compound  space group  functional  result
AtBr2Cl  Cmc2_1, #36  HISS+SOC  electron effective mass m* 0.84 mₑ
ZrNbSi2Bi2  P4mm, #99  DFT (PBEsol)  density of states within about 0.2 eV of the Fermi energy 0.300 states/eV per atom; polycrystalline shear modulus in the Voigt-Reuss-Hill approximation 82.14 GPa; VRH Young's modulus 199.0 GPa; C11 196.0 GPa; C12 81.30 GPa; C13 74.64 GPa
PbIn2CoO6  R3, #146  DFT (PBEsol)  atomic volume 12.5 A^3/atom
ordered Ga0.5In0.5S  R-3m, #166  DFT (PBEsol)  E_form -0.45 eV atom⁻¹